Relaxed structures from a DFT study of Re on In's site in free-standing monolayer InSe

They can include metastable forms and reference structures, such as a clean host or a free molecule. Learned potentials proposed many of the starting structures, and made any amorphous part.

A slab (In71ReSe72), relaxed in rev-vdW-DF2:
144
Lattice="24.2958 0 0 -12.1479 21.0408 0 0 0 21" pbc="T T F"
Se 4.069 2.35 7.773
Se 8.106 2.337 7.836
Se 12.147 2.338 7.843
Se 16.189 2.337 7.832
Se 20.227 2.35 7.769
Se 10.124 5.845 7.848
Se 14.171 5.845 7.846
Se -2.021 5.86 7.787
Se 2.022 5.859 7.79
Se 6.077 5.852 7.835
Se 18.219 5.852 7.831
Se 12.147 9.349 7.845
Se -4.05 9.353 7.841
Se 0 9.356 7.839
Se 4.05 9.352 7.844
Se 8.098 9.35 7.841
Se 16.197 9.351 7.839
Se -6.073 12.857 7.84
Se -2.023 12.859 7.842
Se 2.023 12.859 7.842
Se 6.072 12.856 7.842
Se 10.118 12.851 7.83
Se 14.178 12.852 7.829
Se 12.147 16.344 7.766
Se -8.084 16.362 7.787
Se -4.045 16.363 7.839
Se 0 16.364 7.843
Se 4.045 16.363 7.838
Se 8.084 16.36 7.784
Se -6.062 19.863 7.789
Se -2.023 19.873 7.845
Se 2.022 19.872 7.843
Se 6.062 19.862 7.786
Se 0 2.206 7.96
Se -10.237 19.94 7.964
Se 10.238 19.939 7.961
In 4.055 0.005 9.055
In 12.148 0.002 9.135
In 20.241 0.005 9.051
In 2.03 3.509 9.055
In 6.068 3.504 9.106
In 10.124 3.506 9.135
In 14.172 3.506 9.132
In 18.227 3.504 9.101
In 22.266 3.509 9.052
In -4.038 7.005 9.114
In 0 7.004 9.104
In 4.038 7.005 9.117
In 8.098 7.015 9.134
In 12.148 7.014 9.139
In 16.198 7.015 9.13
In -6.076 10.52 9.131
In -2.025 10.521 9.13
In 2.025 10.521 9.131
In 6.075 10.519 9.133
In 10.121 10.52 9.13
In 14.174 10.52 9.129
In -8.101 14.042 9.112
In -4.049 14.027 9.129
In 0 14.027 9.135
In 4.049 14.027 9.13
In 8.1 14.042 9.112
In 12.148 14.034 9.098
In -6.082 17.539 9.104
In -2.024 17.534 9.131
In 2.024 17.534 9.13
In 6.082 17.539 9.101
In 10.124 17.527 9.05
In 14.171 17.527 9.051
In -4.063 21.035 9.118
In 4.063 21.035 9.115
In -0.001 0.003 9.592
In 4.071 0.027 11.857
In 12.149 0.002 11.942
In 20.227 0.028 11.852
In 2.054 3.509 11.856
In 6.072 3.507 11.913
In 10.124 3.505 11.941
In 14.172 3.505 11.939
In 18.223 3.507 11.908
In 22.239 3.512 11.854
In -4.037 7.001 11.925
In 0 6.998 11.915
In 4.036 7 11.928
In 8.097 7.015 11.94
In 12.148 7.014 11.946
In 16.199 7.015 11.937
In -6.075 10.52 11.938
In -2.024 10.519 11.936
In 2.024 10.519 11.937
In 6.075 10.519 11.94
In 10.121 10.521 11.937
In 14.174 10.522 11.936
In -8.105 14.045 11.923
In -4.051 14.028 11.936
In 0 14.027 11.943
In 4.05 14.029 11.936
In 8.104 14.045 11.923
In 12.147 14.03 11.905
In -6.087 17.542 11.915
In -2.026 17.534 11.938
In 2.026 17.534 11.937
In 6.087 17.542 11.913
In 10.134 17.506 11.852
In 14.159 17.505 11.852
In -4.067 21.037 11.929
In 4.068 21.037 11.926
Re -0.002 0.003 12.287
Se -0.003 2.211 13.146
Se -10.235 19.937 13.141
Se 10.233 19.937 13.141
Se 4.045 2.337 13.197
Se 8.089 2.336 13.216
Se 12.149 2.338 13.234
Se 16.208 2.336 13.212
Se 20.25 2.337 13.194
Se -2.013 5.816 13.216
Se 2.011 5.815 13.217
Se 6.067 5.838 13.216
Se 10.12 5.843 13.232
Se 14.177 5.843 13.23
Se 18.228 5.838 13.211
Se -4.048 9.34 13.219
Se -0.001 9.334 13.215
Se 4.047 9.34 13.221
Se 8.099 9.353 13.232
Se 12.148 9.357 13.229
Se 16.197 9.352 13.23
Se -6.084 12.867 13.218
Se -2.027 12.857 13.229
Se 2.027 12.857 13.23
Se 6.083 12.867 13.219
Se 10.126 12.869 13.209
Se 14.169 12.869 13.209
Se -8.118 16.391 13.214
Se -4.065 16.373 13.214
Se 0 16.368 13.23
Se 4.065 16.374 13.213
Se 8.116 16.39 13.214
Se 12.146 16.37 13.191
Se -6.105 19.874 13.219
Se -2.035 19.876 13.222
Se 2.037 19.876 13.221
Se 6.107 19.875 13.214

A slab (In71ReSe72, charge -1, net moment 5 μB), relaxed in rev-vdW-DF2:
144
Lattice="24.2958 0 0 -12.1479 21.0408 0 0 0 21" pbc="T T F"
Se 4.062 2.345 7.776
Se 8.099 2.335 7.817
Se 12.148 2.338 7.808
Se 16.197 2.335 7.817
Se 20.233 2.346 7.775
Se 6.072 5.846 7.817
Se 10.123 5.844 7.809
Se 14.173 5.845 7.809
Se 18.224 5.846 7.817
Se -2.019 5.851 7.799
Se 2.019 5.852 7.799
Se 0 9.349 7.82
Se -4.048 9.351 7.813
Se 4.048 9.351 7.813
Se 8.098 9.351 7.808
Se 12.148 9.352 7.809
Se 16.198 9.352 7.808
Se -6.074 12.86 7.813
Se -2.024 12.859 7.813
Se 2.024 12.859 7.813
Se 6.073 12.859 7.813
Se 10.121 12.86 7.817
Se 14.175 12.86 7.816
Se 12.148 16.35 7.775
Se -8.09 16.367 7.799
Se -4.051 16.366 7.82
Se 0 16.364 7.813
Se 4.051 16.366 7.82
Se 8.089 16.366 7.798
Se -6.071 19.863 7.799
Se -2.026 19.871 7.813
Se 2.025 19.871 7.813
Se 6.07 19.863 7.798
Se 0 2.236 7.962
Se -10.211 19.923 7.961
Se 10.21 19.922 7.967
In 4.056 0.012 9.078
In 12.148 0 9.098
In 20.236 0.013 9.078
In 2.039 3.507 9.078
In 6.066 3.502 9.098
In 10.125 3.506 9.099
In 14.171 3.506 9.098
In 18.23 3.503 9.098
In 22.258 3.507 9.078
In -4.04 7.011 9.101
In 0 7.008 9.107
In 4.041 7.011 9.101
In 8.099 7.015 9.099
In 12.148 7.014 9.097
In 16.197 7.015 9.098
In -6.074 10.52 9.098
In -2.025 10.521 9.104
In 2.025 10.521 9.104
In 6.074 10.52 9.098
In 10.122 10.519 9.098
In 14.174 10.52 9.098
In -8.096 14.036 9.101
In -4.049 14.026 9.103
In 0 14.027 9.103
In 4.049 14.026 9.104
In 8.096 14.035 9.101
In 12.148 14.036 9.097
In -6.079 17.537 9.107
In -2.024 17.534 9.103
In 2.023 17.534 9.103
In 6.079 17.537 9.107
In 10.129 17.518 9.078
In 14.166 17.522 9.078
In -4.056 21.035 9.101
In 4.055 21.034 9.101
In 0.001 0 9.534
In 4.11 0.044 11.88
In 12.148 0.001 11.906
In 20.181 0.045 11.88
In 2.093 3.538 11.881
In 6.079 3.51 11.91
In 10.127 3.508 11.906
In 14.169 3.508 11.906
In 18.216 3.511 11.909
In 22.203 3.537 11.88
In -4.045 7.022 11.912
In 0 7.007 11.919
In 4.045 7.022 11.912
In 8.101 7.016 11.906
In 12.148 7.014 11.905
In 16.195 7.016 11.906
In -6.074 10.52 11.906
In -2.025 10.523 11.911
In 2.025 10.522 11.912
In 6.075 10.52 11.906
In 10.122 10.517 11.906
In 14.174 10.517 11.906
In -8.089 14.027 11.912
In -4.048 14.026 11.911
In 0 14.027 11.912
In 4.048 14.026 11.911
In 8.089 14.026 11.912
In 12.148 14.021 11.909
In -6.08 17.538 11.919
In -2.023 17.533 11.911
In 2.022 17.533 11.911
In 6.08 17.538 11.919
In 10.13 17.455 11.88
In 14.165 17.459 11.88
In -4.044 21.033 11.912
In 4.043 21.033 11.912
Re 0.002 0 12.264
Se 0 2.318 13.049
Se -10.14 19.881 13.05
Se 10.14 19.882 13.039
Se 4.065 2.347 13.225
Se 8.105 2.337 13.194
Se 12.148 2.338 13.198
Se 16.191 2.337 13.193
Se 20.23 2.347 13.225
Se 10.125 5.845 13.196
Se 14.172 5.845 13.196
Se -2.031 5.862 13.219
Se 2.031 5.863 13.219
Se 6.076 5.85 13.194
Se 18.22 5.85 13.194
Se -4.052 9.358 13.201
Se 0 9.353 13.198
Se 4.052 9.358 13.201
Se 8.099 9.351 13.198
Se 12.148 9.35 13.196
Se 16.197 9.352 13.198
Se -6.069 12.852 13.201
Se -2.023 12.859 13.202
Se 2.023 12.859 13.203
Se 6.069 12.852 13.201
Se 10.12 12.854 13.193
Se 14.176 12.853 13.194
Se 8.086 16.35 13.219
Se 12.148 16.347 13.225
Se -8.087 16.351 13.218
Se -4.048 16.364 13.197
Se 0 16.363 13.202
Se 4.048 16.364 13.197
Se -6.055 19.869 13.219
Se -2.017 19.871 13.201
Se 2.017 19.871 13.201
Se 6.054 19.868 13.219
